DFT results

Compound & Symmetry & Case & Method & Remark & Result \\
\hline
SiGeN2O & Cc & - & DFT-r2SCAN & doubtful & orientationally averaged effective hole mass (harmonic average) 5.032 mₑ \\
TiO$_2$ & #227 & F atom occupying an O lattice site (F$_\text{O}$), 1 out of 16 & DFT-PBEsol & doubtful & net spin magnetic moment per cell 0.407 μB; largest atomic spin magnetic moment 0.088 μB \\